Calculated properties

- CTe2 (carbon ditelluride) (space group Ibam, #72), initial space group C2/c: r²SCAN+rVV10 relative total energy (Ibam phase taken as zero) 2.140 meV/atom